## GaN, interstitial Fe atom, net charge: +1, number of unpaired electrons: 3
hybrid DFT (HSE06) results
Fe–Ga distance (4th to 6th nearest Ga atoms): 2.52 Å
Fe–Ga stretching force constant for the 4th to 6th nearest Ga atoms: 4.0 eV/Å²